{"compound": "Mg₂SeTe(112̄0) surface", "space_group": "R3̄m", "system": "6.0 Å film", "method": "HISS", "ionization potential [eV]": 5.11}
{"compound": "AuInTe2", "system": "sheet", "method": "HSE12", "ionization potential [eV]": 6.37}
{"compound": "InAlBP₃(112̄0) surface", "space_group": "P3m1", "system": "7.4 Å film", "method": "HSE06", "ionization potential [eV]": 5.69}
{"compound": "CsYSnCl₆(112̄0) surface", "space_group": "P312", "system": "3.6 Å film", "method": "HSE06", "ionization potential [eV]": 7.02}
{"compound": "MgCd₂Se₃(100) surface", "space_group": "C2/m", "system": "11.8 Å film", "method": "PBEsol", "ionization potential [eV]": 4.94}
{"compound": "ZrSe₂I₂", "space_group": "C2/m", "system": "two-dimensional structure, 4 layers", "method": "rVV10", "ionization potential [eV]": 5.77}
{"compound": "B₄P₃As(112̄0) surface", "space_group": "P3m1", "system": "8.1 Å film", "method": "r2SCAN", "ionization potential [eV]": 5.74}
{"compound": "Ag₂AlF₅", "system": "slab model of the (010) surface, about 14 Å thick (on the ordered crystal's own axes), with Cl for the outermost F", "method": "r2SCAN", "ionization potential [eV]": 7.68}
{"compound": "TiCl2", "space_group": "R3m", "system": "sheet, 3 layers", "method": "r2SCAN+rVV10", "ionization potential [eV]": 4.39}
{"compound": "Al₂GaPAs₂(010) surface", "space_group": "Imm2", "system": "5.9 Å film", "method": "LDA", "ionization potential [eV]": 5.57}
{"compound": "Mg₂Pb₂Se₃Te(010) surface", "space_group": "P1", "system": "8.3 Å film", "method": "HISS+SOC", "ionization potential [eV]": 5.38}
{"compound": "Mg2HgZnS4", "space_group": "I-42m", "system": "(100) surface, 14.2 Å film", "method": "PBEsol", "ionization potential [eV]": 5.87}